{"formula": "KAlF₄ (potassium tetrafluoroaluminate)", "case": "(100)-oriented slab, about 7 Å thick (on the ordered crystal's own axes), with Br for the outermost F", "xc": "PBE+D4", "ionization potential [eV]": 7.02}
{"formula": "wurtzite magnesium telluride", "case": "(10-10) surface, 8.0 Å film", "xc": "PBE", "ionization potential [eV]": 5.83}
{"formula": "MoSTe", "sg": "R3m", "case": "2D slab, 1 layer", "xc": "rSCAN", "remark": "doubtful", "ionization potential [eV]": 6.12}
{"formula": "Sb₆SSe₄Te₄", "case": "2D slab", "xc": "PBEsol+D3", "remark": "doubtful", "ionization potential [eV]": 5.26}
{"formula": "CdZn₂Se₃ (cadmium zinc selenide)", "sg": "P3m1", "case": "(11-20) surface, 6.2 Å film", "xc": "HSE06@PBE", "ionization potential [eV]": 6.36}
{"formula": "WSeTe", "sg": "P6₃mc", "case": "2D slab, 1 layer", "xc": "PBE+rVV10L", "remark": "doubtful", "ionization potential [eV]": 5.31}
{"formula": "AlAs (aluminum arsenide)", "case": "(110) surface, 16.2 Å film", "xc": "LAK", "ionization potential [eV]": 5.68, "measured": "AlAs (F-43m): ionisation energy = 6 eV"}
{"formula": "Ag₂O₃ (silver(III) oxide)", "sg": "Fdd2", "case": "(010) surface, 9.6 Å film", "xc": "PBE", "ionization potential [eV]": 6.83}